Simulation summary

| Crystal | Symmetry | Functional | Free-carrier plasma energy [eV] |
|---|---|---|---|
| 1T-rhodium ditelluride | P-3m1, no. 164 | r2SCAN, from the optical spectrum | 5.53 |